crystal  symmetry  functional  remark  ΔE_mix vs. Cm In₅GaP₄As₂ and Cm Al₅GaP₄As₂ [meV/atom]
Al₄As₂GaInP₄  Cm, #8  LDA  doubtful: it includes the strain energy of another functional's geometry  3.990
Al3In2GaP4As2  Cm  LAK  doubtful: it includes the strain energy of another functional's geometry  13.55
AlAs₂GaIn₄P₄  Cm, #8  HSE06  -  17.36